Computed values

- ordered Ge0.5Si0.5O2 (Cmmm), (100) surface plane, 9.1 Å film: HSE06@PBE computed band gap 4.59 eV
- B2NP (P3m1), (11-20) surface, 8.6 Å film: PBE ionization energy 4.69 eV
- Si2CGe (P3m1): PBE lattice constant a 3.480 Å, lattice constant c 17.85 Å
- InCl, film with its surfaces parallel to the (001) planes, about 9 Å thick: PBE ionization energy 5.23 eV
- SrPbF4 (R-3m), (11-20) surface, 4.1 Å film: SevenNet-0 (machine-learned potential) surface energy 0.33 J/m²
- hcp Al (P63/mmc), (10-10) surface, 9.8 Å film: PBE density of states within about 0.2 eV of the Fermi level 0.497 states/eV per atom
- InGaTe5 (I-4), (100) surface plane, 4.0 Å film: PBEsol mean distance to the nearest neighbour 2.709 Å, distance between the film's outermost nuclei 2.672 Å, shortest distance between two atoms 2.617 Å
- monoclinic Cu2GeS3 (Cc), (010) surface plane, 5.6 Å film: LDA (remark: doubtful: it includes the strain energy of another functional's geometry) surface energy 0.61 J/m²
- ordered In1.5Al1.5N2As (P3m1), neutral point defect Al_i, 36-atom cell: r²SCAN largest shift of a host atom 1.843 Å
- NiO (R-3m), point defect Sb_Ni, 1 in 14: PW91 (remark: doubtful: it includes the strain energy of another functional's geometry) substitution energy 2.04 eV
- ordered PbMo0.5W0.5O4 (I-4): r²SCAN hole mass (harmonic mean over directions) 1.388 m_e, energy of mixing from PbWO4 and PbMoO4 in the I41/a structure 0.233 meV/atom
- CdMnSe2 (R3m), (11-20) surface plane, 6.4 Å film: PBE mean distance to the nearest neighbour 2.531 Å, distance between the film's outermost nuclei 4.705 Å, shortest distance between two atoms 2.469 Å
- Cr2AlAs (P21): PBEsol formation energy -0.08 eV per atom
- YSc2InAlN5 (Imm2), (010) surface plane, 9.2 Å film: HSE06 computed smallest direct gap 2.062 eV
- ordered Sc0.5Al0.5N (R-3m), (11-20) surface plane, 7.6 Å film: PBEsol ionization energy 3.71 eV
- Ba2TiSnO6 (Amm2): PBEsol0 computed widest gap near the Fermi level 4.579 eV, computed gap between filled and empty levels 4.579 eV
- ordered Hf0.5Zr0.5SnS4 (C222): PET-OMat-S (machine-learned potential) highest zone-centre vibration of the computed cell 378.4 cm⁻¹
- ordered Hf0.5Ti0.5Ge (Amm2), (010) surface plane, 5.7 Å film: LDA density of states within about 0.2 eV of the Fermi level 0.876 states/eV per atom
- ordered Ga0.5Al0.5N (P3m1), (11-20) surface plane, 7.9 Å film: HSE06@PBE computed band gap 3.27 eV
- ZrTiSnSe6 (Cm), sheet, 2 layers: PBE+D3(BJ) electron affinity 5.51 eV
- VSnS2Se2 (C2/m), free-standing 2D crystal, 2 layers: vdW-DF2 computed band gap 0.00 eV
- ordered In0.25Ga0.75As0.5Sb0.5 (P3m1), (11-20) surface plane, 10.7 Å film: HSE06 computed band gap 1.18 eV
- Lu2O3 (P-3m1), (0001) surface plane, 11.3 Å film: r²SCAN ionization energy 6.99 eV
- AlPb (C2/m), (100) surface plane, 15.8 Å film: PBEsol work function 3.98 eV